formula & system & theory & remark & result \\
\hline
amorphous Al$_{2}$O$_{3}$ with a surface OH density of 7.2 nm⁻² & F atom (bonded to Al of the surface; accepting an H bond from O; one of 2 alike) of reacted ClF3 (split into ClFO (with O from the slab, with no bond to the surface) and 2 × F (on Al)), adsorbed at a surface density of 0.90 × 10¹⁴ per cm² & r2SCAN ΔSCF on r2SCAN+rVV10 geometries & not checked against measurements; one small patch, and a learned potential made the glass; the surface is metastable, as it has a lower form; other products may be lower & F 1s CLS relative to gas-phase ClF$_{3}$ (F bonded to Cl, averaged over 3 atoms) -4.20 eV; ΔBE_i(F 1s) vs. gas-phase ClF$_{3}$ (F bonded to Cl), mean over 3 such atoms -3.25 eV; final-state relaxation contribution to the F 1s core-level binding-energy shift vs. gaseous ClF$_{3}$ (F bonded to Cl, mean over 3 such atoms) -0.95 eV \\
clean MgO(100) & F atom (in C4F5; bonded to C, and to Mg of the surface; one of 2 alike) of reacted hexafluorobutadiene (split into C4F5 (on Mg and O) and F (on Mg)), adsorbed at a surface density of 0.71 × 10¹⁴ per cm² & r2SCAN ΔSCF on r2SCAN+rVV10 geometries & not checked against measurements; other products may be lower & F 1s chemical shift referenced to F bonded to C in gas-phase C$_{4}$F$_{6}$ (F–C 1.35 Å) -2.28 eV; initial-state part of the F 1s shift (relative to F bonded to C in gaseous C4F6, F-C 1.35 Å) -0.99 eV; final-state (screening) part of the F 1s shift (relative to F bonded to C in gaseous C4F6, F-C 1.35 Å) -1.29 eV \\
clean GaAs(110) & F atom (bonded to 2 Ga of the surface) of reacted ClF3 (split into Cl (on As), F (on As) and 2 × F (on Ga)), adsorbed at a surface density of 0.74 × 10¹⁴ per cm² & r2SCAN ΔSCF on r2SCAN+rVV10 geometries & not checked against measurements; other products may be lower & F 1s CLS relative to gas-phase ClF$_{3}$ (F bonded to Cl, averaged over 3 atoms) -3.37 eV; ΔBE_i(F 1s) vs. gas-phase ClF$_{3}$ (F bonded to Cl), mean over 3 such atoms -1.19 eV; final-state relaxation contribution to the F 1s core-level binding-energy shift vs. gaseous ClF$_{3}$ (F bonded to Cl, mean over 3 such atoms) -2.18 eV \\
wurtzite ZnO(10$\bar{1}$0) bearing 11.9 F per nm² after fluorination & F atom (in F6W; bonded to W; one of 2 alike) of reacted WF6 (split into F5W (on O and Zn) and F (on Zn)), adsorbed at a surface density of 0.75 × 10¹⁴ per cm² & PBEsol ΔSCF on r2SCAN+rVV10 geometries & not checked against measurements; the surface is metastable, as it has a lower form; other products may be lower; less sure, as electrons probably drifted into a level that the hole pulls down & F 1s XPS chemical shift referenced to the F atom bonded to W in the free WF$_{6}$ molecule -1.43 eV \\
Ru(0001), with a quarter layer of O in hcp hollows (2×2) & F atom (bonded to C; one of 6 alike) of intact adsorbed hexafluorobutadiene, coverage 0.99 per nm² & RPBE ΔSCF on r2SCAN+rVV10 geometries & not checked against measurements; at best metastable, as a reacted form is lower; a bond of the surface opens & ΔE$_{B}$(F 1s) + Φ(adsorbate-free surface), relative to the average over 6 F bonded to C in gaseous C$_{4}$F$_{6}$ -3.87 eV \\
adsorbate-free In$_{2}$O$_{3}$(111) in the bixbyite structure & F atom (in F5Mo; bonded to Mo, and to In of the surface; F-Mo 1.93 Å, F-surface In 2.30 Å; one of 2 alike) of reacted MoF6 (split into F5MoO (with O from the slab, on In) and F (on In)), adsorbed at a surface density of 0.56 × 10¹⁴ per cm² & r2SCAN ΔSCF on r2SCAN+rVV10 geometries & not checked against measurements; other products may be lower; less sure, as electrons probably drifted into a level that the hole pulls down & F 1s XPS chemical shift referenced to the F atom bonded to Mo in the free MoF$_{6}$ molecule -2.00 eV; final-state component ΔE$_{final}$ of the F 1s shift from F bonded to Mo in MoF$_{6}$ gas -1.09 eV \\
clean β-Si$_{3}$N$_{4}$(0001) surface & F atom (in F4Mo; bonded to Mo, and to Si of the surface) of reacted MoF6 (split into F3Mo (on N) and 3 × F (on Si)), adsorbed at a surface density of 0.67 × 10¹⁴ per cm² & PBEsol ΔSCF on r2SCAN+rVV10 geometries & not checked against measurements; the surface is metastable, as it has a lower form; other products may be lower & F 1s XPS chemical shift referenced to the F atom bonded to Mo in the free MoF$_{6}$ molecule -0.55 eV \\
Si(111), with one Cl on each top Si atom & F atom (bonded to Si of the surface; F-surface Si 1.60 Å) of reacted ClF3 (split into Cl (on Si), 2 × F (on Si) and Cl2FSi (with Cl2Si from the slab, with no bond to the surface)), coverage 0.87 per nm² & PBEsol ΔSCF on r2SCAN+rVV10 geometries & not checked against measurements; other products may be lower & F 1s CLS relative to gas-phase ClF$_{3}$ (F bonded to Cl, averaged over 3 atoms) -2.38 eV \\
clean Al(111) & F atom (bonded to Mo; F-Mo 1.85 Å) of intact adsorbed MoF6, adsorbed at a surface density of 0.91 × 10¹⁴ per cm² & r2SCAN ΔSCF on r2SCAN+rVV10 geometries & not checked against measurements; at best metastable, as a reacted form is lower & F 1s binding energy shift relative to F bonded to Mo in gas-phase MoF$_{6}$ (work function of the adsorbate-free surface added) -5.27 eV; F 1s BE shift, initial-state part (adsorbate-free surface WF added, reference: F bonded to Mo in gas-phase MoF$_{6}$) -2.43 eV; F 1s BE shift due to final-state effects, referenced to F bound to Mo in MoF$_{6}$ vapor (WF of the adsorbate-free surface added to the BE) -2.84 eV \\
surface-fluorinated monoclinic HfO$_{2}$(001) bearing 7.6 bridging fluorine atoms per square nanometer & F atom (in F5Mo; bonded to Mo; F-Mo 1.85 Å) of reacted MoF6 (split into F5Mo (on Hf and O) and F (on Hf)), adsorbed at a surface density of 0.95 × 10¹⁴ per cm² & r2SCAN ΔSCF on r2SCAN+rVV10 geometries & not checked against measurements; one of several forms of this termination; the surface is metastable, as it has a lower form; other products may be lower; less sure, as electrons probably drifted into a level that the hole pulls down & F 1s XPS chemical shift referenced to the F atom bonded to Mo in the free MoF$_{6}$ molecule -2.23 eV; final-state component ΔE$_{final}$ of the F 1s shift from F bonded to Mo in MoF$_{6}$ gas -1.48 eV \\
A-lanthanum sesquioxide & complex of a Si substitutional on La and a F substitutional on O, charge +2, on the O site with 6 La at 2.73 Å, atom: F with 5 La at 2.55 to 2.87 Å and 6 O at 2.94 to 3.23 Å, part of the defect & r2SCAN ΔSCF & such values missed their lab check, which had only other elements & F 1s BE shift referenced to the fluorine-on-oxygen defect with charge +1 -0.27 eV; F 1s BE shift due to initial-state effects, relative to the F-on-O defect at q = +1 -0.31 eV; final-state component of the F 1s CLS (vs. F_O with q = +1) 0.04 eV \\
clean Pd(111) & F atom (in F5W; bonded to W; F-W 1.87 Å) of the adsorbed product of the step WF6 → WF5* + F*, adsorbed at a surface density of 0.95 × 10¹⁴ per cm² & RPBE ΔSCF on r2SCAN+rVV10 geometries & not checked against measurements; the product may have lower forms; a charge-transfer final state, so the main line may lie higher & F 1s binding energy shift relative to F bonded to W in gas-phase WF$_{6}$ (work function of the adsorbate-free surface added) -4.74 eV \\